Ru3Rh in P2_1/m, #11 by DFT-r2SCAN → density 12.45 g/cc, energy above the convex hull of competing phases 10 meV/atom, crystal binding energy relative to isolated atoms 6.07 eV per atom, DOS at EF 0.81 per eV per atom
CaDy2O4 in Fd-3m, #227 by r2SCAN+rVV10, without spin-orbit coupling, averaged at 300 K, over all directions → average hole effective mass 1.89 mₑ
Ba2CaMoO6 in I4/m by r2SCAN+rVV10 → CB to CB+1 separation ΔE at the CBM k-point 1.05 eV, minimum splitting between the top two valence bands near the VBM 0.00 eV, mh* along the lightest direction 2.54 mₑ, maximum eigenvalue of the hole effective-mass tensor 3.28 mₑ, magnitude of the exchange splitting of the valence band edge 0.00 eV, energy separation between the highest and second-highest valence bands at the VBM k-point 0.47 eV
RbHf4N5 in R-3m, #166 by DFT-r2SCAN → volume 13 A^3/atom
Mg2SnSiN4 in I-42m by DFT-r2SCAN → modulus of elasticity in shear 87 GPa, Young's modulus E 221 GPa
ordered Ta0.5Nb0.5N in P-6m2, #187 by DFT-r2SCAN → volume 11 A^3/atom
Mn2As2O7 in C2/c, #15 by DFT-r2SCAN → modulus of elasticity in shear 41 GPa, Young's modulus E 111 GPa
BaCu6Al5 in I-42d, #122 by DFT-r2SCAN → density 5.84 g/cc, energy above the convex hull of competing phases 10 meV/atom, crystal binding energy relative to isolated atoms 3.89 eV per atom, DOS at EF 0.24 per eV per atom